| Formula | Symmetry | Case | Theory | Remark | Result |
|---|---|---|---|---|---|
| CHOH on acac-precovered Ir(111) (1.9 acac/nm²) | - | 1.61 nm² cell, acac: acetylacetonate | optB88-vdW//rev-vdW-DF2 | the same calculation in rev-vdW-DF2 missed its lab check on clean surfaces | formation energy (gas-phase references: CH₄, H₂O, H₂) 0.93 eV |
| MoN (molybdenum mononitride) | Pnma, orthorhombic | Fe diffusion via vacancies, replacing molybdenum, paired with a molybdenum vacancy, with b < c < a | optB86b-vdW on r2SCAN geometries | the same calculation in r2SCAN missed its lab check; the perfect host can distort, which makes this less sure | activation energy for diffusion with a frozen-in vacancy concentration 2.34 eV |
| monoclinic gallium sesquioxide | - | defect pair of a Li dopant on a Ga site and a Zn dopant on a Ga site, charge 0, spin 1/2, on the Ga site with 4 O at a mean 1.84 Å and the Ga site with 4 O at a mean 1.84 Å, about C1 symmetry, nucleus: Zn with 4 O at 1.87 to 2.13 Å, part of the defect, 3.2 Å from the atom with the most spin | hybrid DFT (HSE06) | the isotropic part lacks core polarization | isotropic hyperfine coupling constant of ⁶⁷Zn -8.31 MHz; ⁶⁷Zn anisotropic hyperfine constant b (A∥ = a + 2b) -0.49 MHz |
| ferroelectric orthorhombic hafnium(IV) oxide | - | Ta dopant on a Hf site, charge -2, spin 1/2, about C1 symmetry, nucleus: O with 2 Hf at 2.03 to 2.10 Å and 1 Ta at 2.08 Å, 2.08 Å from the atom with the most spin | r2SCAN on HSE06 geometries | this charge is never the stable one; the electron may be partly the host's own | electric quadrupole interaction constant eQV_zz/h of O-17 2.49 MHz; spin-up minus spin-down electron count in the atom's Voronoi cell 0.044 electrons |
| Na₂Si₂O₅ (amorphous) | - | one H2O molecule | rev-vdW-DF2 on r2SCAN+rVV10 geometries | not checked against measurements; a learned potential made the glass; for the intact gas, which may also react with the glass | E_sol (most stable site, vs. free gas, < 0 if bound, median of 5 cells) -1.03 eV |
| NF₃ adsorbed on fluorinated rutile SnO₂(110) with 4.7 terminal and 4.7 bridging F per nm² | - | not dissociated, surface concentration 0.78E14 cm-2 | rev-vdW-DF2//r2SCAN+rVV10 | not checked against measurements; depends on the slab's thickness | adsorption energy, negative when adsorption is favourable -0.16 eV |
| antipolar orthorhombic (Pbca) HfO2 with Ho on 18.8% of the cation sites and compensating vacancies on 4.69% of the O sites | - | stress-free, one quasi-random Hf26Ho6O61 cell | DFT-PBEsol | not checked against measurements; the polar phase is strongly distorted; a more distorted form of the stress-free antipolar phase is lower | energy above the polar orthorhombic phase (Pca2_1) 2.7 meV per formula unit |
| InGaZnO₄ (indium gallium zinc oxide) | P2/m, monoclinic | defect pair of an Al dopant on a Zn site and a Zn vacancy defect, ordered cation arrangement, net magnetization 1 μB (q = 0), 0 μB (q = -1) | HISS | one charge is never the lowest (negative U); such values missed their lab check | structural relaxation energy of the q = 0 state from the atomic positions of the q = -1 state 1.20 eV; S (q = 0, from the q = -1 geometry) 43; effective phonon energy at charge 0, 0/-1 configuration coordinate 24 meV; structural relaxation energy of the q = -1 state from the atomic positions of the q = 0 state 1.63 eV; S (q = -1, from the q = 0 geometry) 45; effective phonon energy at charge -1, 0/-1 configuration coordinate 33 meV |
| (0001)-oriented wurtzite-phase ZnO, surface-hydroxylated to 5.6 bridging OH groups/nm² | - | C atom (in C4H10Ga; bonded to 2 H, C and Ga; one of 2 alike) of reacted GaEt3 (split into C4H10Ga (on O) and C2H5 (on Zn)), coverage = 0.92/nm2 | PBEsol ΔSCF on r2SCAN+rVV10 geometries | its lab check passed, but had no case like this; the slab has an unscreened polarization field; the slab's own field lowers the top's lines by roughly 0.2 eV against the substrate's; other products may be lower | binding energy E_b of the carbon 1s level with respect to the vacuum level of the surface without adsorbates (calibrated to one measured line) 287.00 eV |
| GaF3(01-12) at its fivefold site | - | ligand transfer F* + Hhfac → hfac* + HF, which hands hfac to a top Ga atom (originally bonded to 5 F), 2.01 nm² cell | transition-state theory on ωB97M-V//r2SCAN+rVV10 | r2SCAN+rVV10 missed its lab check on barriers; a lower path may exist | log10 k_ads→TS (s⁻¹) at 150 °C, adsorbed state as reactant -6.0; log10 k_ads→TS (s⁻¹) at 250 °C, adsorbed state as reactant -2.4; log10 k_ads→TS (s⁻¹) at 350 °C, adsorbed state as reactant 0.1 |
| sapphire (aluminum(III) oxide) | - | defect pair of a Zn dopant on an Al site and a Zr dopant on an Al site, charge 0, atom: Zn with 6 O at 1.91 to 2.30 Å, part of the defect | r2SCAN ΔSCF | such values missed their lab check, which had only other elements | Zn 2p core-level shift with respect to Zn_Al in the -1 charge state 0.71 eV; initial-state Zn 2p binding-energy shift with respect to the Zn_Al defect with charge -1 0.84 eV; final-state relaxation contribution to the Zn 2p BE shift (reference: Zn on the Al sublattice at charge -1) -0.13 eV |
| amorphous oxide of Ga and Zn in the atomic ratio 1:1 | - | O atom (bonded to 1 Ga and 2 Zn; 3.23 Å from the defect) at interstitial H (charge -1; as H on metal; nearest metals Zn at 1.7 Å, Ga at 1.8 Å, Zn at 3.1 Å, Zn at 3.2 Å and Ga at 3.2 Å) | LAK on r2SCAN geometries | such values missed their lab check; a learned potential made the glass; usually not the lowest form at this charge | ¹⁷O NMR quadrupolar coupling parameter C_Q 4.95 MHz |
| amorphous In-Ga-Zn oxide (In:Ga:Zn = 10:1:1) | - | O atom (neighbours Ga at 1.90 Å (which has 4 O), In at 2.15 Å (5 O), In at 2.17 Å (5 O)), defect-free, quenched sample 7, 1 eV broadening, energy scale calibrated to ZnO's measured peak | r2SCAN with half a core hole | not checked against measurements; a learned potential made the glass | O K-edge absorption intensity at the top of peak 1 of 3 (as a cross section) 1.07 Mb; σ_abs at O K-edge peak 2 of 3 1.08 Mb; O K-edge XANES peak cross-section (peak 3 of 3) 0.43 Mb |
| In substituting for one Ti atom at a depth of 3.1 Å in Si/Ti-terminated TiSi(210) | - | in the b < c < a setting | r2SCAN+rVV10 on rescaled rev-vdW-DF2 geometries | the same calculation in rev-vdW-DF2 missed its lab check on pure metals | ΔE for host + InH₃(g) → host with In in place of one Ti + 3/2 H₂(g) + Ti(s) 1.68 eV; ΔE_seg (this site minus the equivalent site at 5.1 Å depth) -0.48 eV |
| gaseous Ru(CO)4(py) | - | name: tetracarbonyl(pyridine)ruthenium | ωB97M-V//ωB97X-D3(BJ) | - | Ru 4d contribution to the orbital from which the electron is removed in vertical ionisation 49 %; C 2p contribution to the orbital from which the electron is removed in vertical ionisation 21 %; O 2p contribution to the orbital from which the electron is removed in vertical ionisation 14 %; C 2s contribution to the orbital from which the electron is removed in vertical ionisation 10 %; fraction of the vertically ionized orbital outside the occupied free-atom shells 5 %; rms radius of the orbital vacated by ionization without geometry relaxation 1.8 Å |
| one Sn adatom on a θ-TaN(0001) slab whose next N layer is wholly NH | - | - | transition-state theory on rev-vdW-DF2 | the same calculation in r2SCAN+rVV10 missed its lab check on barriers; an idealized termination | surface-diffusion hop rate per path, lowest-barrier direction, 25 °C 1.3e+06 s⁻¹; surface-diffusion hop rate per path, lowest-barrier direction, 100 °C 2.6e+07 s⁻¹; surface-diffusion hop rate per path, lowest-barrier direction, 250 °C 7.8e+08 s⁻¹; surface-diffusion hop rate per path, lowest-barrier direction, 400 °C 5.1e+09 s⁻¹ |